Ge1 Lu2 O7 Si1 in Cm, neutral O vacancy (site 2 of 5), 33-site supercell, all Δμ = 0 relative to the elemental phases by PBEsol+D3(BJ) (remark: doubtful: it includes the strain energy of another functional's geometry) => defect formation energy 6.07 eV
ZnPo in F-43m, neutral Po vacancy, 32-atom cell, Po-rich by BEEF-vdW (remark: doubtful: it includes the strain energy of another functional's geometry) => defect formation energy 2.76 eV
In2 Ru1 in P4/mmm, neutral In-on-Ru antisite defect, 24-atom supercell, In-rich conditions by AM05 (remark: doubtful: it includes the strain energy of another functional's geometry) => defect formation energy 1.57 eV
Ni2 S1 Se3, neutral S vacancy in a sheet, 36-site supercell, all Δμ = 0 relative to the elemental phases by rMS-RPBEl (remark: doubtful: it includes the strain energy of another functional's geometry) => defect formation energy 0.66 eV
As2 Cs2 Hg1 K2 in R-3m, neutral As vacancy, 28-site supercell, all Δμ = 0 relative to the elemental phases by HSE06 (remark: doubtful: it includes the strain energy of another functional's geometry) => defect formation energy 2.18 eV
Zr3GaC2 in P63/mmc, neutral Zr-on-Ga antisite, 36-atom cell, from the pure elements by SevenNet-l3i5 (machine-learned potential) => defect formation energy 1.66 eV
Ac1 Hg1 I1 O6 in P312, neutral Cu interstitial, 27-site supercell, all Δμ = 0 relative to the elemental phases by BLYP (remark: doubtful: it includes the strain energy of another functional's geometry) => defect formation energy 2.01 eV
In2Ga4AlSb7 in Imm2, neutral Ga-on-In antisite, 28-atom cell, from the pure elements by HSE06 (remark: doubtful: it includes the strain energy of another functional's geometry) => defect formation energy -0.08 eV